First-principles data

PBE0-D3(BJ) run on the gas-phase reaction Mg(NEtMe)2 → MgH(NEtMe) + MeN=CHMe (remark: not checked against measurements) finished: reaction enthalpy at 298 K = 130.3 kJ/mol, reaction entropy at 298 K and 1 bar = 175 J/(mol K)
ωB97M-V//PBE0-D3(BJ) in PySCF run on gas-phase reaction SiH3CH3 → CH4 + SiH2 (remark: not checked against measurements) finished: reaction enthalpy at 298 K = 219.6 kJ/mol
r2SCAN-D4//PBE0-D3(BJ) run on gas-phase reaction Ir(MeCp)(C2H4)2 + NH3 → Ir(NH2)(C2H4)2 + MeCpH (remark: not checked against measurements) finished: reaction enthalpy at 298 K = 203.3 kJ/mol
PBE0-D3(BJ)//ωB97X-D3(BJ) run on gas-phase formation of RhHF5 and AlH2F from RhF6 and AlH3 via ligand exchange (remark: not checked against measurements; a species has a lower, rearranged form) finished: reaction enthalpy at 298 K = -239.1 kJ/mol
CCSD(T)//ωB97X-D3(BJ) run on gas-phase formation of Ga(CH3)F2 and Al(CH3)2F from GaF3 and Al(CH3)3 via ligand exchange (remark: not checked against measurements) finished: reaction enthalpy at 298 K = -146.4 kJ/mol
PBE0-D3(BJ)//ωB97X-D3(BJ) run on the gas-phase abstraction Cu(dmap)2 + H → Cu(CH3N(CH2)CH2CH(CH3)O)(dmap) + H2, dmap: 1-dimethylamino-2-propoxide (remark: the same calculation in ωB97M-V missed its lab check on transition metals' reaction enthalpies) finished: reaction enthalpy at 298 K = -107.5 kJ/mol
ωB97M(2)//PBE0-D3(BJ) run on gas-phase reaction Co(iPr-amd)2 → Co(iPr-amd)(CH3) + CH3CH(CH3)NCNCH(CH3)CH3, iPr-amd: N,N'-diisopropylacetamidinate (remark: not checked against measurements) finished: reaction enthalpy at 298 K = 247.4 kJ/mol
PBE0-D3(BJ) run on gas-phase reaction Si(OEt)4 + HF → SiF(OEt)3 + EtOH (remark: not checked against measurements) finished: reaction enthalpy at 298 K = -32.4 kJ/mol, reaction entropy at 298 K and 1 bar = 57 J/(mol K)
PBE0-D3(BJ)//ωB97X-D3(BJ) run on gas-phase reaction MoO2Br2 + Si(OCH3)(OSiH3)3 → MoO2(OSi(OSiH3)3)Br + CH3Br, second reactant: a molecular model of a methoxy group; surface modeled: silica (remark: not checked against measurements) finished: reaction enthalpy at 298 K = -25.3 kJ/mol
ωB97M-V//ωB97X-D3(BJ) run on abstraction reaction SiH2I2 + SiH3 → SiH2I + SiH3I in the gas phase finished: reaction enthalpy at 298 K = -8.4 kJ/mol, Gibbs energy of reaction at 100 °C and 1 bar = -12.6 kJ/mol, Gibbs energy of reaction at 200 °C and 1 bar = -13.9 kJ/mol, Gibbs energy of reaction at 300 °C and 1 bar = -15.2 kJ/mol, Gibbs energy of reaction at 400 °C and 1 bar = -16.6 kJ/mol
r2SCAN-D4//ωB97X-D3(BJ) run on gas-phase oxidative addition IrCp + Si2H6 → Ir(SiH3)2Cp (remark: the same calculation in ωB97M-V missed its lab check on transition metals' reaction enthalpies; strong spin-orbit coupling is left out) finished: reaction enthalpy at 298 K = -350.9 kJ/mol
r2SCAN-D4//ωB97X-D3(BJ) run on silyl-transfer reaction MoO2Br2 + SiHCl3 → MoO2(SiCl3)Br + HBr in the gas phase (remark: not checked against measurements; a species has a lower, rearranged form) finished: reaction enthalpy at 298 K = 129.7 kJ/mol
rev-vdW-DF2//PBE0-D3(BJ) run on gas-phase reaction Ir(C2H4)2Cp → Ir(C2H4)Cp + C2H4 (remark: not checked against measurements) finished: reaction enthalpy at 298 K = 197.2 kJ/mol
r2SCAN-D4//PBE0-D3(BJ) run on gas-phase reaction InEt3 + HF → InEt2F + C2H6 (remark: not checked against measurements) finished: reaction enthalpy at 298 K = -138.3 kJ/mol
ωB97M-V//ωB97X-D3(BJ) run on gas-phase formation of In(CH3)F2 and Al(CH3)2F from InF3 and Al(CH3)3 via ligand exchange (remark: not checked against measurements) finished: reaction enthalpy at 298 K = -168.1 kJ/mol, Gibbs energy of reaction at 100 °C and 1 bar = -175.3 kJ/mol, Gibbs energy of reaction at 200 °C and 1 bar = -177.1 kJ/mol, Gibbs energy of reaction at 300 °C and 1 bar = -178.8 kJ/mol, Gibbs energy of reaction at 400 °C and 1 bar = -180.4 kJ/mol
r2SCAN+rVV10//PBE0-D3(BJ) run on gas-phase reaction MoOBr3 → MoOBr2 + Br (remark: not checked against measurements) finished: reaction enthalpy at 298 K = 296.0 kJ/mol
ωB97M-V//PBE0-D3(BJ) run on gas-phase reaction Pt(MeCp)(CH3)3 → Pt(CH3)2 + cyclo[C(CH3)CHCH(CH3)CHCH] (remark: not checked against measurements) finished: reaction enthalpy at 298 K = 146.2 kJ/mol
ωB97M-V//PBE0-D3(BJ) run on gas-phase reaction Ta(NMe2)5 + NH3 → Ta(NH2)(NMe2)4 + HNMe2 (remark: not checked against measurements) finished: reaction enthalpy at 298 K = -4.3 kJ/mol, Gibbs energy of reaction at 298 K and 1 bar = -17 kJ/mol, Gibbs energy of reaction at 500 K and 1 bar = -25 kJ/mol, Gibbs energy of reaction at 700 K and 1 bar = -32 kJ/mol
ωB97M-V//PBE0-D3(BJ) run on gas-phase reaction Ba(OiPr)2 → Ba(OH)(OiPr) + propene (remark: not checked against measurements) finished: reaction enthalpy at 298 K = 61.1 kJ/mol, Gibbs energy of reaction at 298 K and 1 bar = 8 kJ/mol, Gibbs energy of reaction at 500 K and 1 bar = -31 kJ/mol, Gibbs energy of reaction at 700 K and 1 bar = -70 kJ/mol
ωB97M-V//PBE0-D3(BJ) run on the gas-phase reaction P(OMe)3 → PH(OMe)2 + HCHO (remark: not checked against measurements) finished: reaction enthalpy at 298 K = 161.3 kJ/mol, Gibbs energy of reaction at 298 K and 1 bar = 114 kJ/mol, Gibbs energy of reaction at 500 K and 1 bar = 81 kJ/mol, Gibbs energy of reaction at 700 K and 1 bar = 48 kJ/mol
r2SCAN-D4//PBE0-D3(BJ) run on gas-phase reaction Sb(NEtMe)3 + NH3 → Sb(NH2)(NEtMe)2 + HNEtMe (remark: not checked against measurements) finished: reaction enthalpy at 298 K = 3.0 kJ/mol
r2SCAN-D4//ωB97X-D3(BJ) run on gas-phase silylation Ir(CH2CHCHCH2)Cp + SiH4 → Ir(CH2CHCHCH2)(SiH3) + CpH (remark: not checked against measurements) finished: reaction enthalpy at 298 K = 188.2 kJ/mol
CCSD(T)//ωB97X-D3(BJ) run on abstraction reaction Al(CH3)2Cl + CH3 → Al(CH2)(CH3)Cl + CH4 in the gas phase finished: reaction enthalpy at 298 K = -25.3 kJ/mol
r2SCAN-D4//ωB97X-D3(BJ) run on silyl-transfer reaction SiHCl3 + Si2H6 → SiH3SiCl3 + SiH4 in the gas phase (remark: not checked against measurements) finished: reaction enthalpy at 298 K = -1.9 kJ/mol